{"formula": "MoBa2O4(001) surface", "sg": "I4/mmm, no. 139", "xc": "r²SCAN", "remark": "on (001), next to Ba and O", "activation barrier E_a for dissociative adsorption of H2(g) calculated with the r2SCAN functional [eV]": 0.07, "r2SCAN activation energy for dissociation of adsorbed H2 [eV]": 0.17, "H2 dissociation TS energy (r2SCAN) [eV]": 0.07, "E_ads(dissociated H2, adjacent fragments, r2SCAN) [eV]": -0.02}
{"formula": "ZnCu16NiGe6(001) surface", "sg": "Pm, no. 6", "xc": "r²SCAN", "remark": "on the NiCu2Ge3 side of (001), with the saddle 0.09 eV below the gas", "activation barrier E_a for dissociative adsorption of H2(g) calculated with the r2SCAN functional [eV]": 0}
{"formula": "SnZnCuNi(110) surface", "sg": "F-43m, no. 216", "xc": "r²SCAN", "remark": "on (110), nearest to Ni", "activation barrier E_a for dissociative adsorption of H2(g) calculated with the r2SCAN functional [eV]": 0.18}
{"formula": "Ba4NiO5", "sg": "Immm", "case": "(001) surface", "xc": "r²SCAN", "remark": "on (001), next to Ba and O", "activation barrier E_a for dissociative adsorption of H2(g) calculated with the r2SCAN functional [eV]": 0.05, "r2SCAN activation energy for dissociation of adsorbed H2 [eV]": 0.15, "H2 dissociation TS energy (r2SCAN) [eV]": 0.05, "E_ads(dissociated H2, adjacent fragments, r2SCAN) [eV]": -0.02}
{"formula": "Y4Sb3O(001) surface", "sg": "P4/nmm, no. 129", "xc": "r²SCAN", "remark": "on the second side of (001), next to Sb and Y", "activation barrier E_a for dissociative adsorption of H2(g) calculated with the r2SCAN functional [eV]": 1.68, "r2SCAN activation energy for dissociation of adsorbed H2 [eV]": 1.87, "H2 dissociation TS energy (r2SCAN) [eV]": 1.68, "E_ads(dissociated H2, adjacent fragments, r2SCAN) [eV]": 1.46}
{"formula": "Al2GaCo(111) surface", "sg": "P4_2/mnm, no. 136", "xc": "r²SCAN", "remark": "on the Ga2Al side of (111), nearest to Co", "activation barrier E_a for dissociative adsorption of H2(g) calculated with the r2SCAN functional [eV]": 0.11}
{"formula": "Al7In5N7(0001) surface", "sg": "P3m1, no. 156", "xc": "r²SCAN", "remark": "on the second side of (0001), next to In", "activation barrier E_a for dissociative adsorption of H2(g) calculated with the r2SCAN functional [eV]": 1.44, "H2 dissociation TS energy (r2SCAN) [eV]": 1.44, "E_ads(dissociated H2, adjacent fragments, r2SCAN) [eV]": 1.14}
{"formula": "Co3CuGa4", "sg": "Im-3m", "case": "(110) surface", "xc": "r²SCAN", "remark": "on the CoGa side of (110), nearest to Co", "activation barrier E_a for dissociative adsorption of H2(g) calculated with the r2SCAN functional [eV]": 0.05}
{"formula": "La6GeTe5(01-14) surface", "sg": "P-3m1, no. 164", "xc": "r²SCAN", "remark": "on (01−14), next to Ge and La", "activation barrier E_a for dissociative adsorption of H2(g) calculated with the r2SCAN functional [eV]": 0.22, "r2SCAN activation energy for dissociation of adsorbed H2 [eV]": 0.37, "H2 dissociation TS energy (r2SCAN) [eV]": 0.22, "E_ads(dissociated H2, adjacent fragments, r2SCAN) [eV]": -0.10}
{"formula": "PtY8CaTe8(2-1-16) surface", "sg": "R-3, no. 148", "xc": "r²SCAN", "remark": "on (2−1−16)", "activation barrier E_a for dissociative adsorption of H2(g) calculated with the r2SCAN functional [eV]": 0}
{"formula": "Ga3Mo3Si2As(20-1) surface", "sg": "C2, no. 5", "xc": "r²SCAN", "remark": "on (20−1), with the saddle 0.51 eV below the gas", "activation barrier E_a for dissociative adsorption of H2(g) calculated with the r2SCAN functional [eV]": 0}
{"formula": "Al2Ni2Si(01-11) surface", "sg": "P-3m1, no. 164", "xc": "r²SCAN", "remark": "on (01−11), next to Ni", "activation barrier E_a for dissociative adsorption of H2(g) calculated with the r2SCAN functional [eV]": 0.08, "r2SCAN activation energy for dissociation of adsorbed H2 [eV]": 0.23, "H2 dissociation TS energy (r2SCAN) [eV]": 0.08}
{"formula": "Zr3Zn2Si3", "sg": "Pmma", "case": "(001) surface", "xc": "r²SCAN", "remark": "on (001), next to Zn", "activation barrier E_a for dissociative adsorption of H2(g) calculated with the r2SCAN functional [eV]": 0.66, "H2 dissociation TS energy (r2SCAN) [eV]": 0.66, "E_ads(dissociated H2, adjacent fragments, r2SCAN) [eV]": -0.49}
{"formula": "TiSi2", "sg": "I41/amd", "case": "(116) surface", "xc": "r²SCAN", "remark": "on (116), with the saddle 0.02 eV below the gas", "activation barrier E_a for dissociative adsorption of H2(g) calculated with the r2SCAN functional [eV]": 0}
{"formula": "CuRh7Ge8(021) surface", "sg": "Cm, no. 8", "xc": "r²SCAN", "remark": "on the first side of (021), with the saddle 0.10 eV below the gas", "activation barrier E_a for dissociative adsorption of H2(g) calculated with the r2SCAN functional [eV]": 0}
{"formula": "Hf2Sb2N(0001) surface", "sg": "P-3m1, no. 164", "xc": "r²SCAN", "remark": "on (0001), next to Hf and Sb", "activation barrier E_a for dissociative adsorption of H2(g) calculated with the r2SCAN functional [eV]": 2.57, "H2 dissociation TS energy (r2SCAN) [eV]": 2.57}
{"formula": "Nb4TaS4(110) surface", "sg": "I4/m, no. 87", "xc": "r²SCAN", "remark": "on (110), next to Nb", "activation barrier E_a for dissociative adsorption of H2(g) calculated with the r2SCAN functional [eV]": 0.02, "r2SCAN activation energy for dissociation of adsorbed H2 [eV]": 0.37, "H2 dissociation TS energy (r2SCAN) [eV]": 0.02, "E_ads(dissociated H2, adjacent fragments, r2SCAN) [eV]": -0.13}
{"formula": "scandium monosilicide(210) surface", "sg": "Pnma, no. 62", "xc": "r²SCAN", "remark": "on (210), next to Sc", "activation barrier E_a for dissociative adsorption of H2(g) calculated with the r2SCAN functional [eV]": 0.22, "r2SCAN activation energy for dissociation of adsorbed H2 [eV]": 0.47, "H2 dissociation TS energy (r2SCAN) [eV]": 0.22}
{"formula": "Co2Sn3Te3", "sg": "R-3", "case": "(10-11) surface", "xc": "r²SCAN", "remark": "on (10−11), next to Co and Te", "activation barrier E_a for dissociative adsorption of H2(g) calculated with the r2SCAN functional [eV]": 0.06, "r2SCAN activation energy for dissociation of adsorbed H2 [eV]": 0.65, "H2 dissociation TS energy (r2SCAN) [eV]": 0.06, "E_ads(dissociated H2, adjacent fragments, r2SCAN) [eV]": -0.25}
{"formula": "Nb2CBi2(0001) surface", "sg": "P-3m1, no. 164", "xc": "r²SCAN", "remark": "on (0001), next to Bi and Nb", "activation barrier E_a for dissociative adsorption of H2(g) calculated with the r2SCAN functional [eV]": 2.82, "H2 dissociation TS energy (r2SCAN) [eV]": 2.82, "E_ads(dissociated H2, adjacent fragments, r2SCAN) [eV]": 1.98}
{"formula": "Mg3Si2", "sg": "P4/mbm", "case": "(201) surface", "xc": "r²SCAN", "remark": "on (201), nearest to Mg and Si", "activation barrier E_a for dissociative adsorption of H2(g) calculated with the r2SCAN functional [eV]": 0.62, "H2 dissociation TS energy (r2SCAN) [eV]": 0.62}
{"formula": "RhSrGe3(131) surface", "sg": "Cmmm, no. 65", "xc": "r²SCAN", "remark": "on (131), with the saddle 0.46 eV below the gas", "activation barrier E_a for dissociative adsorption of H2(g) calculated with the r2SCAN functional [eV]": 0}
{"formula": "W7Zn", "sg": "Im-3m", "case": "(110) surface", "xc": "r²SCAN", "remark": "on the W3Zn side of (110), with the saddle 0.69 eV below the gas", "activation barrier E_a for dissociative adsorption of H2(g) calculated with the r2SCAN functional [eV]": 0}
{"formula": "monoclinic molybdenum(IV) oxide(10-1) surface", "xc": "r²SCAN", "remark": "on (10−1), nearest to Mo and O", "activation barrier E_a for dissociative adsorption of H2(g) calculated with the r2SCAN functional [eV]": 0.2, "r2SCAN activation energy for dissociation of adsorbed H2 [eV]": 0.49, "H2 dissociation TS energy (r2SCAN) [eV]": 0.20, "E_ads(dissociated H2, adjacent fragments, r2SCAN) [eV]": -0.33}
{"formula": "Hf2In2N", "sg": "P-3m1", "case": "(0001) surface", "xc": "r²SCAN", "remark": "on (0001), next to In", "activation barrier E_a for dissociative adsorption of H2(g) calculated with the r2SCAN functional [eV]": 0.75, "H2 dissociation TS energy (r2SCAN) [eV]": 0.75, "E_ads(dissociated H2, adjacent fragments, r2SCAN) [eV]": 0.04}
{"formula": "SnSrRb2O4(100) surface", "sg": "I-4, no. 82", "xc": "r²SCAN", "remark": "on (100), next to O, Rb and Sr", "activation barrier E_a for dissociative adsorption of H2(g) calculated with the r2SCAN functional [eV]": 0.01, "r2SCAN activation energy for dissociation of adsorbed H2 [eV]": 0.17, "H2 dissociation TS energy (r2SCAN) [eV]": 0.01, "E_ads(dissociated H2, adjacent fragments, r2SCAN) [eV]": -0.33}
{"formula": "Bi4CuNiMg2Dy2(10-116) surface", "sg": "R3m, no. 160", "xc": "r²SCAN", "remark": "on the first side of (1 0 −1 16), with the saddle 0.63 eV below the gas", "activation barrier E_a for dissociative adsorption of H2(g) calculated with the r2SCAN functional [eV]": 0}
{"formula": "Sn2Hf2C(0001) surface", "sg": "P6_3/mmc, no. 194", "xc": "r²SCAN", "remark": "on (0001), next to Sn", "activation barrier E_a for dissociative adsorption of H2(g) calculated with the r2SCAN functional [eV]": 0.72, "H2 dissociation TS energy (r2SCAN) [eV]": 0.72, "E_ads(dissociated H2, adjacent fragments, r2SCAN) [eV]": 0.01}
{"formula": "NiCu6Ge", "sg": "P4/mmm", "case": "(112) surface", "xc": "r²SCAN", "remark": "on (112), with the saddle 0.53 eV below the gas", "activation barrier E_a for dissociative adsorption of H2(g) calculated with the r2SCAN functional [eV]": 0}
{"formula": "In7ZnPd6Rh2(110) surface", "sg": "Fd-3m, no. 227", "xc": "r²SCAN", "remark": "on the RhPd3ZnIn3 side of (110), nearest to Rh", "activation barrier E_a for dissociative adsorption of H2(g) calculated with the r2SCAN functional [eV]": 0.1}
{"formula": "Zr2GaAsSeS(001) surface", "sg": "P-4m2, no. 115", "xc": "r²SCAN", "remark": "on (001), nearest to Se and Zr", "activation barrier E_a for dissociative adsorption of H2(g) calculated with the r2SCAN functional [eV]": 1.93, "H2 dissociation TS energy (r2SCAN) [eV]": 1.93, "E_ads(dissociated H2, adjacent fragments, r2SCAN) [eV]": 1.67}
{"formula": "silver subfluoride (Ag2F)", "sg": "P-3m1, no. 164", "case": "(01-11) slab", "xc": "r²SCAN", "remark": "on (01−11), nearest to Ag and F", "activation barrier E_a for dissociative adsorption of H2(g) calculated with the r2SCAN functional [eV]": 0.47, "H2 dissociation TS energy (r2SCAN) [eV]": 0.47}